Formula & Symmetry & Functional & Result \\
\hline
CaYGa & Cmcm & r2SCAN & mean Bader atomic volume of calcium 24.2 Å3; mean Bader atomic volume of yttrium 33.7 Å3; mean Bader atomic volume of gallium 32.0 Å3 \\
CrCo2Zn & P4/mmm & r2SCAN & Cr–Co nearest-neighbor distance 2.45 Å; Co–Zn nearest-neighbor distance 2.53 Å \\
Rb2CeU2Se6 & C2/m & r2SCAN+rVV10 & electron effective mass along b 0.81 m₀; effective electron mass in the a direction 1.8 m₀ \\
CaLu2O4 & Pnma & r2SCAN + SOC & valence-band spin splitting 0.00 meV; linear spin-splitting coefficient for holes 0.00 eV Å; magnitude of the conduction-band spin splitting 0.00 meV; spin-splitting strength α in the conduction band 0.00 eV Å \\
Sr6Pt2N & P2_1/c & r2SCAN & N(EF) 0.48 per eV per atom \\
ScRuRh2B & P4/mmm & r2SCAN & reflectivity (450 nm) 59 %; reflectivity (550 nm) 52 %; reflectivity (633 nm) 49 %; reflectivity (650 nm) 48 % \\
ordered Ba0.5Sr0.5Cl2 & R-3m & r2SCAN+rVV10 & Sr–Cl nearest-neighbor distance 2.99 Å; Ba–Cl nearest-neighbor distance 3.12 Å \\
Y2Ir4CuGa3 & P-4m2 & r2SCAN & mean Bader atomic volume of yttrium 15.0 Å3; mean Bader atomic volume of iridium 23.2 Å3; mean Bader atomic volume of copper 13.1 Å3; mean Bader atomic volume of gallium 13.1 Å3 \\
Ni4Pt3 & Immm & r2SCAN & ρλ along the worst axis 9.47 ×10⁻¹⁶ Ω m²; degree of transport spin polarisation 22 % \\
Zr2Al3Si2 & C2/m & r2SCAN & ΔEf -0.54 eV per atom \\
C6H8IN3O2 & P-1 & HSE06 & computed band gap Eg 3.30 eV \\
YMnRuP2 & I-4m2 & r2SCAN & second-order elastic constant C11 254 GPa; second-order elastic constant C12 89.8 GPa; second-order elastic constant C13 96.6 GPa; second-order elastic constant C33 195 GPa; second-order elastic constant C44 90.7 GPa; second-order elastic constant C66 79.6 GPa \\